| crystal | case | functional | remark | result |
|---|---|---|---|---|
| Si(NH₂)₂(OH)-NHSiH₃ + H₃PO₄ reaction in water (Si–N bond breaking, silicon nitride cluster model) | 1 further explicit water, 1 mol/L etchant, associative path other than the lowest one found | r2SCAN-D4/SMD//B3LYP-D4 | this method missed its lab check; the vibrations don't confirm a saddle; ωB97M-V's Si-N barriers are far below those from measured etch rates | Gibbs free energy barrier at 25 °C (largest rise from the reactants or any preceding minimum) 32.5 kJ mol⁻¹ |
| aqueous oxidation of the Si-H bond of Si(OH)3-H by peracetic acid with HF | stepwise oxidation mechanism, with 3 additional explicit waters, etchant as a preformed complex at 1 M | r2SCAN-D4/SMD//B3LYP-D4 | this method missed its lab check | Gibbs free energy barrier at 25 °C (largest rise from the reactants or any preceding minimum) 53.4 kJ mol⁻¹; log10 k (Eyring, per bond, k in s⁻¹, 25 °C, 1 M preassociated etchant) 3.4 |
| aqueous scission of the tin–oxygen bond in Sn(OH)F₂-OSn(OH)₃ (a molecular model for SnO₂) by HF in the presence of H₃O⁺ | 3 additional explicit water molecules, 1 M preassociated etchant, incoming ligand binds to the metal first | LC-ωPBE-D3(BJ)/SMD//B3LYP-D4 | this method missed its lab check; the metal has fewer neighbors than in many solids, so may react far more easily than its film; the metal may hold too few waters; ωB97M-V's barriers on metals are below measured ones; forms with a further bridge, which can be much lower, were left out | Gibbs free energy barrier at 25 °C (largest rise from the reactants or any preceding minimum) 76.0 kJ mol⁻¹; log10 k (Eyring, per bond, k in s⁻¹, 25 °C, 1 M preassociated etchant) -0.5 |
| aqueous cleavage of the Si-H bond of Si(OSiH3)(SiH3)2-H (a cluster model of silicon's native oxide) by F⁻ with NH4⁺ | 3 additional explicit water molecules, 1 M preassociated etchant, associative pathway | ωB97M-V/SMD//B3LYP-D4 | this method missed its lab check | Gibbs free energy barrier at 25 °C (largest rise from the reactants or any preceding minimum) 75.0 kJ mol⁻¹; log10 k (Eyring, per bond, k in s⁻¹, 25 °C, 1 M preassociated etchant) -0.3 |
| hydrolysis of Si(OH)F₂–OSi(OH)₃ (a cluster mimicking SiO₂) at the Si–O bond promoted by NH₃(aq) | with 3 extra explicit water molecules and 1 M etchant, via an associative route | PBE0-D3(BJ)/SMD//B3LYP-D4 | this method missed its lab check | Gibbs free energy barrier at 25 °C (largest rise from the reactants or any preceding minimum) 53.0 kJ mol⁻¹; log10 of the reaction rate per bond in 1/s from the Eyring equation at 25 °C with 1 M etchant 3.5 |
| the aqueous cleavage of the Si-C bond of Si(OH)3-CF3 (a cluster model of a low-k film, as made or after a plasma) by HF | 3 further explicit waters, etchant at 1 mol/L, associative path | ωB97M-V/SMD//B3LYP-D4 | this method missed its lab check | Gibbs free energy barrier at 25 °C (largest rise from the reactants or any preceding minimum) 78.8 kJ mol⁻¹; log10 of the reaction rate per bond in 1/s from the Eyring equation at 25 °C with 1 M etchant -1.0; common logarithm of the per-bond second-order rate constant k_2 in L mol⁻¹ s⁻¹ (Eyring theory, 25 °C, infinite dilution) -0.7 |
| the aqueous cleavage of the Si-N bond of Si(OPO(OH)2)(OH)2-NHSiH3 (a cluster model of nitride in phosphoric acid) by two HF | 3 further explicit waters, etchant at 1 mol/L, its parts already together, an alternative to the lowest path found, associative path | LC-ωPBE-D3(BJ)/SMD//B3LYP-D4 | this method missed its lab check; ωB97M-V's Si-N barriers are far below those from measured etch rates | Gibbs free energy barrier at 25 °C (largest rise from the reactants or any preceding minimum) 28.2 kJ mol⁻¹ |
| cleavage of the In–P bond by HF in water for the In(OH)₂(H₂O)-PH₂ cluster model of InP | 6 additional explicit waters, etchant concentration 1 mol/L, via initial coordination of the entering group to the metal | PBE0-D3(BJ)/SMD//B3LYP-D4 | this method missed its lab check; the metal has fewer neighbors than in many solids, so may react far more easily than its film; the metal may hold too few waters; ωB97M-V's barriers on metals are below measured ones | ΔG‡(25 °C, largest rise from reactants or any earlier minimum, incl. off-path) 88.0 kJ mol⁻¹; log10 of the reaction rate per bond in 1/s from the Eyring equation at 25 °C with 1 M etchant -2.6 |